Task: estimate the r²SCAN+rVV10//rev-vdW-DF2 result for the dissociative step H₂* → 2 H* on the Rh(111) slab precovered to 2.5 MeCp nm⁻² (1.57 nm² cell) (remark: not checked against measurements; an adsorbed state may be short-lived; only a state on top of the layer, and a chemisorbed one may have been missed; it may split as it lands; the slab's lower magnetic state isn't used).
Answer: reaction energy with each species adsorbed separately -0.98 eV